Computed values

formula; symmetry; functional; density of electronic states g(E) within roughly 0.4 eV on either side of the Fermi level [states/eV per atom]
NbZr₂N₃; #63; TPSS; 0.402
ScB₅N₆; #187; DFT-LDA; 0.091